First-principles data

Within DFT-PBEsol, Ca-substituted wurtzite Al₀.₇₅Sc₀.₂₅N, 6.25% on cation sites, with 2.08% of N sites vacant to compensate (zero stress, one Al₃₃Sc₁₂Ca₃N₄₇ special quasirandom structure (SQS), single-domain) (remark: not checked against measurements) is found to have an elastic stiffness constant C11 of 259 GPa, an elastic stiffness constant C12 of 133 GPa, an elastic stiffness constant C13 of 113 GPa, an elastic stiffness constant C33 of 189 GPa and an elastic stiffness constant C44 of 91 GPa. Ca-substituted wurtzite Al₀.₆₇Sc₀.₃₃N, 12.5% on cation sites, with 4.17% of N sites vacant to compensate (zero stress, one Al₂₆Sc₁₆Ca₆N₄₆ special quasirandom structure (SQS), single-domain) was studied in r2SCAN+rVV10 (remark: not checked against measurements; linear only in small strains), where its elastic stiffness constant C11 equals 236 GPa, its elastic stiffness constant C12 equals 133 GPa, its elastic stiffness constant C13 equals 115 GPa, its elastic stiffness constant C33 equals 147 GPa and its elastic stiffness constant C44 equals 89 GPa. polar orthorhombic (Pca21) HfO2 with Ga on 12.5% of the cation sites and Ta on 12.5% of the cation sites (stress-free, one quasi-random Hf24Ga4Ta4O64 cell, single domain, axis 1 the long one and 3 along the polarization as counted from fluorite) was studied in DFT-PBEsol (remark: not checked against measurements), where its elastic stiffness constant C11 equals 268 GPa, its elastic stiffness constant C22 equals 359 GPa, its elastic stiffness constant C33 equals 374 GPa, its elastic stiffness constant C23 equals 124 GPa, its elastic stiffness constant C13 equals 76 GPa and its elastic stiffness constant C12 equals 97 GPa. Within r2SCAN+rVV10, wurtzite-type Ga₀.₇₅Sc₀.₂₅N with lutetium substituted on 8.33% of the cation sites (zero stress, one Ga₃₂Sc₁₂Lu₄N₄₈ special quasirandom structure (SQS), single-domain) (remark: not checked against measurements) is found to have an elastic stiffness constant C11 of 278 GPa, an elastic stiffness constant C12 of 143 GPa, an elastic stiffness constant C13 of 123 GPa, an elastic stiffness constant C33 of 227 GPa and an elastic stiffness constant C44 of 77 GPa. the polar Pca2₁ phase of HfO₂ with 12.5 cat.% La and compensating vacancies on 3.12% of O sites (film orientation (001), biaxial strain -2%, alloy model: one Hf₂₈La₄O₆₂ SQS, domain state: single, tensor axes: 1 = long axis, 3 = P direction from the fluorite reference) was studied in DFT-PBEsol (remark: not checked against measurements; the polar phase is strongly distorted), where its elastic stiffness constant C11 equals 336 GPa, its elastic stiffness constant C22 equals 372 GPa, its elastic stiffness constant C33 equals 397 GPa, its elastic stiffness constant C23 equals 149 GPa, its elastic stiffness constant C13 equals 135 GPa and its elastic stiffness constant C12 equals 161 GPa. wurtzite-type GaN with lutetium substituted on 16.7% of the cation sites (film orientation (0001), -1% biaxial strain, single quasi-random Ga₄₀Lu₈N₄₈ supercell, mono-domain) was studied in DFT-PBEsol (remark: not checked against measurements), where its elastic stiffness constant C11 equals 298 GPa, its elastic stiffness constant C12 equals 139 GPa, its elastic stiffness constant C13 equals 114 GPa, its elastic stiffness constant C33 equals 299 GPa and its elastic stiffness constant C44 equals 72 GPa. Within DFT (LDA), wurtzite-type AlN containing Hf at 6.25% of cation sites and charge-balancing cation vacancies at 2.08% of cation sites (film orientation (0001), -3% biaxial strain, single quasi-random Al₄₄Hf₃N₄₈ supercell, mono-domain) (remark: not checked against measurements) is found to have an elastic stiffness constant C11 of 405 GPa, an elastic stiffness constant C12 of 183 GPa, an elastic stiffness constant C13 of 121 GPa, an elastic stiffness constant C33 of 401 GPa and an elastic stiffness constant C44 of 88 GPa. Within DFT (LDA), polar o-HfO₂ (Pca21) with 12.5% Y on the cation sublattice, 3.12% compensating vacancies on the O sublattice and sequential dopant filling of neighboring cation planes normal to the a axis (no applied stress, Hf₂₈Y₄O₆₂ model cell, single-domain crystal, axis convention: 1 the longest axis, 3 parallel to P on the fluorite-referenced branch) (remark: not checked against measurements) is found to have an elastic stiffness constant C11 of 384 GPa, an elastic stiffness constant C22 of 399 GPa, an elastic stiffness constant C33 of 390 GPa, an elastic stiffness constant C23 of 139 GPa, an elastic stiffness constant C13 of 134 GPa and an elastic stiffness constant C12 of 165 GPa. Within hybrid DFT (HSE06), wurtzite AlN with 2.08% Ti on the cation sublattice and 2.08% C on the anion sublattice (zero stress, one Al₄₇TiCN₄₇ special quasirandom structure (SQS), single-domain) (remark: not checked against measurements) is found to have an elastic stiffness constant C11 of 402 GPa, an elastic stiffness constant C12 of 142 GPa, an elastic stiffness constant C13 of 111 GPa, an elastic stiffness constant C33 of 370 GPa and an elastic stiffness constant C44 of 121 GPa. Within DFT (r2SCAN), the wurtzite polymorph of Al₀.₇₅Sc₀.₂₅N with As substituting for 4.17 of every 100 anions (zero stress, one Al₃₆Sc₁₂N₄₆As₂ special quasirandom structure (SQS), single-domain) (remark: not checked against measurements) is found to have an elastic stiffness constant C11 of 315 GPa, an elastic stiffness constant C12 of 141 GPa, an elastic stiffness constant C13 of 115 GPa, an elastic stiffness constant C33 of 267 GPa and an elastic stiffness constant C44 of 98 GPa. Within hybrid DFT (HSE06), wurtzite-type ZnO with strontium substituted on 16.7% of the cation sites (zero stress, one Zn₄₀Sr₈O₄₈ special quasirandom structure (SQS), single-domain) (remark: not checked against measurements) is found to have an elastic stiffness constant C11 of 171 GPa, an elastic stiffness constant C12 of 102 GPa, an elastic stiffness constant C13 of 92 GPa, an elastic stiffness constant C33 of 165 GPa and an elastic stiffness constant C44 of 36 GPa. polar orthorhombic (Pca21) Hf0.5Zr0.5O2 with Y on 3.12% of the cation sites and H on 1.56% of the anion sites (stress-free, one quasi-random Zr16Hf15YO63H cell, single domain, axis 1 the long one and 3 along the polarization as counted from fluorite) was studied in DFT-PBEsol (remark: not checked against measurements), where its elastic stiffness constant C11 equals 371 GPa, its elastic stiffness constant C22 equals 382 GPa, its elastic stiffness constant C33 equals 372 GPa, its elastic stiffness constant C23 equals 128 GPa, its elastic stiffness constant C13 equals 115 GPa and its elastic stiffness constant C12 equals 148 GPa. Within DFT (LDA), wurtzite-type BeO (stress-free, single domain) (remark: not checked against measurements) is found to have an elastic stiffness constant C11 of 463 GPa, an elastic stiffness constant C12 of 135 GPa, an elastic stiffness constant C13 of 96 GPa, an elastic stiffness constant C33 of 506 GPa and an elastic stiffness constant C44 of 145 GPa. wurtzite AlN:Sc with 25% cation substitution and Sc columns running along the c axis (relaxed lattice, Al₃₆Sc₁₂N₄₈ simulation cell, single ferroelectric domain) was studied in DFT (r2SCAN), where its elastic stiffness constant C11 equals 331 GPa, its elastic stiffness constant C12 equals 148 GPa, its elastic stiffness constant C13 equals 124 GPa, its elastic stiffness constant C33 equals 263 GPa and its elastic stiffness constant C44 equals 107 GPa. polar orthorhombic (Pca21) ZrO2 ((011) film at +3% biaxial strain, single domain, axis 1 the long one and 3 along the polarization as counted from fluorite) was studied in r2SCAN+rVV10 (remark: not checked against measurements), where its elastic stiffness constant C11 equals 191 GPa, its elastic stiffness constant C22 equals 334 GPa, its elastic stiffness constant C33 equals 341 GPa, its elastic stiffness constant C23 equals 99 GPa, its elastic stiffness constant C13 equals 37 GPa and its elastic stiffness constant C12 equals 63 GPa. the polar Pca2₁ phase of ZrO₂ with 12.5 cat.% Y and compensating vacancies on 3.12% of O sites (zero stress, single Zr₂₈Y₄O₆₂ SQS, single domain, axis 1 ∥ long axis, axis 3 ∥ P (fluorite reference)) was studied in DFT-PBEsol (remark: not checked against measurements; a more distorted form of the stress-free polar phase is lower), where its elastic stiffness constant C11 equals 329 GPa, its elastic stiffness constant C22 equals 351 GPa, its elastic stiffness constant C33 equals 363 GPa, its elastic stiffness constant C23 equals 130 GPa, its elastic stiffness constant C13 equals 117 GPa and its elastic stiffness constant C12 equals 140 GPa. the polar Pca2₁ phase of Hf₀.₅Zr₀.₅O₂ with 12.5 cat.% Lu and compensating vacancies on 3.12% of O sites (zero stress, single Hf₁₄Zr₁₄Lu₄O₆₂ SQS, single domain, axis 1 ∥ long axis, axis 3 ∥ P (fluorite reference)) was studied in DFT (r2SCAN) (remark: not checked against measurements), where its elastic stiffness constant C11 equals 331 GPa, its elastic stiffness constant C22 equals 383 GPa, its elastic stiffness constant C33 equals 389 GPa, its elastic stiffness constant C23 equals 130 GPa, its elastic stiffness constant C13 equals 108 GPa and its elastic stiffness constant C12 equals 138 GPa. Within r2SCAN+rVV10, wurtzite AlN with In on 4.17% of the cation sites and La on 4.17% of the cation sites (stress-free, one quasi-random Al44In2La2N48 cell, single domain) (remark: not checked against measurements) is found to have an elastic stiffness constant C11 of 358 GPa, an elastic stiffness constant C12 of 137 GPa, an elastic stiffness constant C13 of 109 GPa, an elastic stiffness constant C33 of 355 GPa and an elastic stiffness constant C44 of 104 GPa. wurtzite Al₀.₆₇Sc₀.₃₃N with 4.17% Ca on the cation sublattice and 4.17% O on the anion sublattice (zero stress, one Al₃₀Sc₁₆Ca₂N₄₆O₂ special quasirandom structure (SQS), single-domain) was studied in hybrid DFT (HSE06) (remark: not checked against measurements), where its elastic stiffness constant C11 equals 298 GPa, its elastic stiffness constant C12 equals 152 GPa, its elastic stiffness constant C13 equals 131 GPa, its elastic stiffness constant C33 equals 180 GPa and its elastic stiffness constant C44 equals 105 GPa. Within DFT (LDA), polar orthorhombic (Pca21) ZrO2 with Sc on 6.25% of the cation sites, compensating vacancies on 1.56% of the O sites and uncompensated vacancies on 3.12% of the O sites (stress-free, one quasi-random Zr30Sc2O61 cell, single domain, axis 1 the long one and 3 along the polarization as counted from fluorite) (remark: not checked against measurements) is found to have an elastic stiffness constant C11 of 372 GPa, an elastic stiffness constant C22 of 366 GPa, an elastic stiffness constant C33 of 346 GPa, an elastic stiffness constant C23 of 128 GPa, an elastic stiffness constant C13 of 129 GPa and an elastic stiffness constant C12 of 160 GPa. the polar Pca2₁ phase of ZrO₂ with 3.12 cat.% Ba and compensating vacancies on 1.56% of O sites (film orientation (001), biaxial strain -1%, alloy model: one Zr₃₁BaO₆₃ SQS, domain state: single, tensor axes: 1 = long axis, 3 = P direction from the fluorite reference) was studied in DFT-PBEsol (remark: not checked against measurements), where its elastic stiffness constant C11 equals 378 GPa, its elastic stiffness constant C22 equals 342 GPa, its elastic stiffness constant C33 equals 353 GPa, its elastic stiffness constant C23 equals 121 GPa, its elastic stiffness constant C13 equals 118 GPa and its elastic stiffness constant C12 equals 156 GPa. Within DFT (LDA), Sc-doped wurtzite AlN with Sc on 41.7% of cation sites, confined to alternate (0001) planes (relaxed lattice, Al₂₈Sc₂₀N₄₈ simulation cell, single ferroelectric domain) is found to have an elastic stiffness constant C11 of 294 GPa, an elastic stiffness constant C12 of 140 GPa, an elastic stiffness constant C13 of 141 GPa, an elastic stiffness constant C33 of 193 GPa and an elastic stiffness constant C44 of 82 GPa. Within r2SCAN+rVV10, polar orthorhombic (Pca21) ZrO2 with Al on 3.12% of the cation sites and Ta on 3.12% of the cation sites (stress-free, one quasi-random Zr30AlTaO64 cell, single domain, axis 1 the long one and 3 along the polarization as counted from fluorite) (remark: not checked against measurements) is found to have an elastic stiffness constant C11 of 350 GPa, an elastic stiffness constant C22 of 381 GPa, an elastic stiffness constant C33 of 377 GPa, an elastic stiffness constant C23 of 125 GPa, an elastic stiffness constant C13 of 101 GPa and an elastic stiffness constant C12 of 133 GPa. wurtzite AlN with 8.33% Sr and 8.33% Ti on the cation sublattice (zero stress, one Al₄₀Sr₄Ti₄N₄₈ special quasirandom structure (SQS), single-domain) was studied in DFT (LDA) (remark: not checked against measurements), where its elastic stiffness constant C11 equals 316 GPa, its elastic stiffness constant C12 equals 140 GPa, its elastic stiffness constant C13 equals 118 GPa, its elastic stiffness constant C33 equals 289 GPa and its elastic stiffness constant C44 equals 93 GPa.